Computed values

clean Cu(110) single-crystal surface, ordered monolayer of the amine C4H11N (R-NH2 → RNH2*, R = butyl), 4.46 × 10¹⁴ molecules/cm², 2 per cell; optB88-vdW on rev-vdW-DF2 geometries (remark: not checked against measurements; a thicker slab binds a little more weakly); per-molecule reaction energy ΔEr (from the uncoated surface and gaseous reactant, ΔEr < 0 favorable) -1.18 eV
aqueous ligand exchange reaction [Hf(C2H3O2)(OH)5]²⁻ + C2H4O2 → [Hf(C2H3O2)2(OH)4]²⁻ + H2O, ligand, in any protonation state: acetate; r²SCAN-D4/SMD//B3LYP-D4 with no outer waters (remark: not checked against measurements, and ωB97M-V/SMD's mean absolute error on binding constants is 9.3 log units); common logarithm of the reaction equilibrium constant at 25 °C 5.2
Cu substituting for Si at the coincidence interface of B20 CoSi(001) with O-terminated α-quartz SiO2(0001), substituting on the most compressed Si site, one solute atom per 1.54 nm², matched at 8:7 surface cells, rotated by 0°, SiO2 strained by 2.9% and 1.8%; r²SCAN (remark: not checked against measurements; an idealized interface, with no sites tried inside the SiO2; the partner has distorted; r2SCAN probably overstates its magnetism; the host has moments that may be an artifact; the interface was relaxed in a higher electronic state); solute segregation energy, referenced to a substitutional site in bulk CoSi (negative values favour segregation) 0.30 eV
product complex for the gas-phase ligand-exchange reaction SiH2Br2 + AlH3 → SiH3Br + AlH2Br, multiplicity: singlet; ωB97X-D3(BJ); d(Al–Br) for the bond formed by the reaction 2.29 Å; Mayer bond order of the Al–Br bond formed in the reaction 1.02